First-principles data

1. monoclinic C14H14O2S [Pc]: r2SCAN+rVV10 elastic constant C46 0.0 GPa
2. CsPdHg3 [Pm-3m]: DFT (r2SCAN) λ at the reflectance dip 530 nm, minimum reflectance of the dip 34 %
3. monoclinic copper antimony diselenide [Pm]: r2SCAN+rVV10 reflectivity at 450 nm 43 %, reflectivity at 550 nm 43 %, reflectivity at 633 nm 42 %, reflectivity at 650 nm 42 %
4. smithite (AgAsS2) [C2/c]: r2SCAN with spin–orbit coupling VB spin splitting 0.00 meV, valence-band spin-splitting coefficient α 0.00 eV Å, conduction-electron spin splitting 0.00 meV, linear spin-splitting coefficient of the conduction band 0.00 eV Å
5. orthorhombic BaRuZn3 [Imma]: DFT (r2SCAN) unscreened Drude plasma frequency ħω_p 2.98 eV, minimum unscreened ħω_p over polarizations 2.67 eV, ħω of the lowest plasmon 11.59 eV, localised surface plasmon Q factor (−ε1/ε2) for 633 nm light 0.31, solar absorptance at zero transmittance 50 %, visible light transmission (VLT) through a 10 nm film 45 %
6. triclinic P2N7H12Br [P-1]: r2SCAN+rVV10 elastic constant C45 1.1 GPa, elastic constant C46 1.1 GPa, elastic constant C56 -1.7 GPa
7. MnSb2F12 [P-1]: r2SCAN+U+rVV10 bulk modulus B 21 GPa
8. orthorhombic C5H4ClNO [Fdd2]: hybrid DFT (HSE06) computed smallest direct band-gap energy Eg,dir 4.31 eV, computed band gap with SOC 4.24 eV
9. tetragonal Ba2ZrTiN4 [P4mm]: DFT (r2SCAN) rigidity modulus 45.7 GPa, Young's modulus E 120 GPa, transverse contraction ratio 0.31, density 5.70 g/cm³, bulk modulus of elasticity 104 GPa, universal anisotropic index 1.5
10. C14H13BrO3 [P-1]: r2SCAN+rVV10 zz component of the Br electric-field-gradient tensor in its principal axis system 80.1 ×10²¹ V/m², η of the EFG at Br 0.16, Br quadrupolar coupling magnitude 598 MHz, highest nuclear quadrupole resonance frequency of bromine 300 MHz
11. orthorhombic ordered HfGe0.5Si0.5 [Amm2]: DFT (r2SCAN) Im ε_inter at ħω = 0.5 eV 63, Im ε_inter at ħω = 0.75 eV 50, Im ε_inter at ħω = 1 eV 37, Im ε_inter at ħω = 1.25 eV 29, Im ε_inter at ħω = 1.5 eV 22, Im ε_inter at ħω = 2 eV 18
12. tetragonal RuCu3Al4 [P4/mmm]: DFT (r2SCAN) computed bandgap energy 0.00 eV